When tetragonal Ta2GaSb3 (P-4m2) is calculated with r²SCAN, the real relative permittivity (n² − k²) at 633 nm is 17 and the ε″(633 nm) is 17.